DFT results

SevenNet-l3i5 (machine-learned potential) gives Nb2Ta2TiN5 in C2/m, No. 12 (under biaxial strain of -1% in the (001) plane) an energy relative to the unstrained structure of 3.012 meV atom⁻¹ and an average in-plane stress (tensile positive) of -4.603 GPa. DFT-PBEsol gives CuPbSe2 in P4/mmm, No. 123 a theoretical bandgap of 0.00 eV.